{"formula": "monoclinic Hf₂Se₃", "sg": "P2₁/m", "case": "neutral missing hafnium atom (v_Hf) (site 1 of 2), 30-atom simulation cell", "xc": "r²SCAN", "mean radial displacement of the defect's first coordination shell (positive outward) [angstrom]": 0.009, "largest displacement magnitude among host-lattice atoms [angstrom]": 0.145}
{"formula": "orthorhombic Cd₄Se₃Te", "sg": "Amm2", "case": "neutral missing selenium atom (v_Se) (site 2 of 2), 32-atom simulation cell", "xc": "r²SCAN", "mean radial displacement of the defect's first coordination shell (positive outward) [angstrom]": -0.231, "largest displacement magnitude among host-lattice atoms [angstrom]": 0.883}
{"formula": "AgNi2GaF8", "sg": "Cmmm", "case": "neutral F vacancy (2-fold site), 24-atom cell", "xc": "r²SCAN", "mean radial displacement of the defect's first coordination shell (positive outward) [angstrom]": -0.059, "largest displacement magnitude among host-lattice atoms [angstrom]": 0.985}
{"formula": "tetragonal Y₂Pd₄Ga₃Ge", "sg": "P4̄m2", "case": "neutral yttrium antisite on the palladium site (Y_Pd) (site 1 of 3), 30-atom simulation cell", "xc": "r²SCAN", "mean radial displacement of the defect's first coordination shell (positive outward) [angstrom]": 0.282, "largest displacement magnitude among host-lattice atoms [angstrom]": 0.300}
{"formula": "tetragonal Ti₂MnFeRh₂Al₂", "sg": "P4̄m2", "case": "neutral iron antisite on the manganese site (Fe_Mn), 32-atom simulation cell", "xc": "r²SCAN", "remark": "doubtful", "mean radial displacement of the defect's first coordination shell (positive outward) [angstrom]": -0.018, "largest displacement magnitude among host-lattice atoms [angstrom]": 0.085}
{"formula": "monoclinic Tc₂P₃", "sg": "C2/m", "case": "neutral missing technetium atom (v_Tc) (6-fold site), 30-atom simulation cell", "xc": "r²SCAN", "mean radial displacement of the defect's first coordination shell (positive outward) [angstrom]": -0.051, "largest displacement magnitude among host-lattice atoms [angstrom]": 0.154}
{"formula": "hexagonal Au₄Ag₇", "sg": "P6̄m2", "case": "neutral missing gold atom (v_Au) (10-fold site), 33-atom simulation cell", "xc": "r²SCAN", "mean radial displacement of the defect's first coordination shell (positive outward) [angstrom]": -0.168, "largest displacement magnitude among host-lattice atoms [angstrom]": 0.622}
{"formula": "tetragonal Hf₃Si", "sg": "I4/mmm", "case": "neutral missing hafnium atom (v_Hf) (site 1 of 2), 36-atom simulation cell", "xc": "r²SCAN", "mean radial displacement of the defect's first coordination shell (positive outward) [angstrom]": -0.060, "largest displacement magnitude among host-lattice atoms [angstrom]": 0.185}
{"formula": "InAl5", "sg": "P4/mmm", "case": "neutral In-on-Al antisite (site 2 of 3), 54-atom cell", "xc": "r²SCAN", "mean radial displacement of the defect's first coordination shell (positive outward) [angstrom]": 0.073, "largest displacement magnitude among host-lattice atoms [angstrom]": 0.102}
{"formula": "triclinic In₃GaSe₄", "sg": "P1", "case": "neutral missing selenium atom (v_Se) (site 2 of 8), 32-atom simulation cell", "xc": "r2SCAN+D3(BJ)", "mean radial displacement of the defect's first coordination shell (positive outward) [angstrom]": -0.193, "largest displacement magnitude among host-lattice atoms [angstrom]": 0.466}
{"formula": "orthorhombic Mo₄AgCuAl₁₀", "sg": "Pmmm", "case": "neutral copper antisite on the molybdenum site (Cu_Mo) (site 2 of 3), 32-atom simulation cell", "xc": "r²SCAN", "mean radial displacement of the defect's first coordination shell (positive outward) [angstrom]": -0.012, "largest displacement magnitude among host-lattice atoms [angstrom]": 0.213}
{"formula": "Ga7AlAsSb7", "sg": "R3m", "case": "neutral Sb vacancy (site 2 of 7), 48-atom cell", "xc": "GGA-PBEsol", "mean radial displacement of the defect's first coordination shell (positive outward) [angstrom]": -0.703, "largest displacement magnitude among host-lattice atoms [angstrom]": 1.742}
{"formula": "trigonal GaAl₂N₃", "sg": "P31m", "case": "neutral missing aluminum atom (v_Al) (site 2 of 2), 36-atom simulation cell", "xc": "r²SCAN", "mean radial displacement of the defect's first coordination shell (positive outward) [angstrom]": 0.215, "largest displacement magnitude among host-lattice atoms [angstrom]": 0.223}
{"formula": "orthorhombic Si₂CGe", "sg": "Pmc2₁", "case": "neutral missing carbon atom (v_C) (site 2 of 2), 32-atom simulation cell", "xc": "r²SCAN", "mean radial displacement of the defect's first coordination shell (positive outward) [angstrom]": -0.203, "largest displacement magnitude among host-lattice atoms [angstrom]": 0.428}
{"formula": "rhombohedral La₃P₂", "sg": "R3̄m", "case": "neutral missing lanthanum atom (v_La) (3-fold site), 35-atom simulation cell", "xc": "r²SCAN", "mean radial displacement of the defect's first coordination shell (positive outward) [angstrom]": 0.072, "largest displacement magnitude among host-lattice atoms [angstrom]": 0.079}
{"formula": "Sr2Pt3InGe4", "sg": "P-4m2", "case": "neutral Pt-on-Ge antisite (site 2 of 3), 30-atom cell", "xc": "r²SCAN", "mean radial displacement of the defect's first coordination shell (positive outward) [angstrom]": 0.115, "largest displacement magnitude among host-lattice atoms [angstrom]": 0.119}
{"formula": "trigonal In₆PAs₄Sb", "sg": "P3m1", "case": "neutral missing indium atom (v_In) (site 2 of 6), 36-atom simulation cell", "xc": "r²SCAN", "mean radial displacement of the defect's first coordination shell (positive outward) [angstrom]": -0.067, "largest displacement magnitude among host-lattice atoms [angstrom]": 0.389}
{"formula": "hexagonal Mg₃Ir₂RhIn₃", "sg": "P6̄2m", "case": "neutral indium antisite on the iridium site (In_Ir), 27-atom simulation cell", "xc": "r²SCAN", "mean radial displacement of the defect's first coordination shell (positive outward) [angstrom]": 0.110, "largest displacement magnitude among host-lattice atoms [angstrom]": 0.198}
{"formula": "tetragonal Hf₂NbPd₉", "sg": "P4/mmm", "case": "neutral missing hafnium atom (v_Hf), 24-atom simulation cell", "xc": "r²SCAN", "mean radial displacement of the defect's first coordination shell (positive outward) [angstrom]": -0.005, "largest displacement magnitude among host-lattice atoms [angstrom]": 0.175}
{"formula": "monoclinic Hf₃Ti₂S₂Se₈", "sg": "C2/m", "case": "neutral missing hafnium atom (v_Hf) (next to 6 Se), 45-atom simulation cell", "xc": "r2SCAN+D3(BJ)", "remark": "doubtful: the cell, or its vacuum, may be too small for this result", "mean radial displacement of the defect's first coordination shell (positive outward) [angstrom]": 0.026, "largest displacement magnitude among host-lattice atoms [angstrom]": 1.005}
{"formula": "trigonal HfCu₈In₃", "sg": "P3m1", "case": "neutral missing indium atom (v_In) (next to 12 Cu and 4 In), 36-atom simulation cell", "xc": "r²SCAN", "mean radial displacement of the defect's first coordination shell (positive outward) [angstrom]": -0.050, "largest displacement magnitude among host-lattice atoms [angstrom]": 0.320}
{"formula": "MgV2Cl6", "sg": "C2/m", "case": "neutral V vacancy, 27-atom cell", "xc": "r2SCAN+D3(BJ)", "remark": "not the ground state", "mean radial displacement of the defect's first coordination shell (positive outward) [angstrom]": 0.121, "largest displacement magnitude among host-lattice atoms [angstrom]": 0.186}
{"formula": "hexagonal Ta₅Si₃N", "sg": "P6₃/mcm", "case": "neutral missing tantalum atom (v_Ta) (8-fold site), 36-atom simulation cell", "xc": "r²SCAN", "mean radial displacement of the defect's first coordination shell (positive outward) [angstrom]": -0.124, "largest displacement magnitude among host-lattice atoms [angstrom]": 0.146}
{"formula": "trigonal GaAlPSb", "sg": "P3m1", "case": "neutral missing phosphorus atom (v_P) (site 2 of 3), 48-atom simulation cell", "xc": "r²SCAN", "mean radial displacement of the defect's first coordination shell (positive outward) [angstrom]": -0.357, "largest displacement magnitude among host-lattice atoms [angstrom]": 1.047}
{"formula": "trigonal Pb₆S₂Se₃Te", "sg": "P3̄m1", "case": "neutral missing sulfur atom (v_S), 36-atom simulation cell", "xc": "HSE06", "mean radial displacement of the defect's first coordination shell (positive outward) [angstrom]": -0.041, "largest displacement magnitude among host-lattice atoms [angstrom]": 0.083}
{"formula": "triclinic Ga₅Al₂As₄Sb₃", "sg": "P1", "case": "neutral antimony antisite on the aluminum site (Sb_Al) (next to 3 As and 1 Sb), 42-atom simulation cell", "xc": "r²SCAN", "mean radial displacement of the defect's first coordination shell (positive outward) [angstrom]": 0.252, "largest displacement magnitude among host-lattice atoms [angstrom]": 0.304}
{"formula": "orthorhombic Ta₂MoVS₈", "sg": "Pmm2", "case": "neutral missing sulfur atom (Va_S) (next to 1 Mo and 2 Ta), 24-atom simulation cell", "xc": "r2SCAN+D3(BJ)", "mean radial displacement of the defect's first coordination shell (positive outward) [angstrom]": 0.039, "largest displacement magnitude among host-lattice atoms [angstrom]": 0.110}
{"formula": "tetragonal La₁₂InSn₃", "sg": "P4/mmm", "case": "neutral missing tin atom (v_Sn) (site 2 of 2), 32-atom simulation cell", "xc": "r²SCAN", "mean radial displacement of the defect's first coordination shell (positive outward) [angstrom]": 0.041, "largest displacement magnitude among host-lattice atoms [angstrom]": 0.130}
{"formula": "orthorhombic KLiCu₂Cl₄", "sg": "I222", "case": "neutral missing chlorine atom (v_Cl), 32-atom simulation cell", "xc": "HSE06", "mean radial displacement of the defect's first coordination shell (positive outward) [angstrom]": 0.619, "largest displacement magnitude among host-lattice atoms [angstrom]": 1.197}
{"formula": "Pb5HgTe6", "sg": "C2/m", "case": "neutral Pb vacancy (site 3 of 3), 36-atom cell", "xc": "GGA-PBEsol", "remark": "doubtful: the cell's symmetry or starting geometry may have kept it from a lower structure", "mean radial displacement of the defect's first coordination shell (positive outward) [angstrom]": 0.014, "largest displacement magnitude among host-lattice atoms [angstrom]": 0.253}
{"formula": "orthorhombic Fe₄Co₃Ni", "sg": "Pmmm", "case": "neutral missing cobalt atom (v_Co) (8-fold site), 32-atom simulation cell", "xc": "GGA-PBEsol", "mean radial displacement of the defect's first coordination shell (positive outward) [angstrom]": -0.096, "largest displacement magnitude among host-lattice atoms [angstrom]": 0.103}
{"formula": "orthorhombic TiCo₂B₄", "sg": "Immm", "case": "neutral missing cobalt atom (v_Co), 35-atom simulation cell", "xc": "r²SCAN", "mean radial displacement of the defect's first coordination shell (positive outward) [angstrom]": 0.011, "largest displacement magnitude among host-lattice atoms [angstrom]": 0.040}